DFT results

According to r²SCAN, a Si dopant on an Y site neighboring an O-site vacancy in cubic yttrium oxide (space group Ia-3) (charge state -1, at the Y site coordinated by 6 O at 2.25–2.33 Å) has a Q_Y (Bader, single atom at r = 4.2 Å from the defect centre) of 2.20 e, a Q_O (Bader, single atom at r = 4.3 Å from the defect centre) of -1.46 e, a Q_O (Bader, single atom at r = 4.7 Å from the defect centre) of -1.48 e and a Q_Y (Bader, single atom at r = 5.0 Å from the defect centre) of 2.19 e.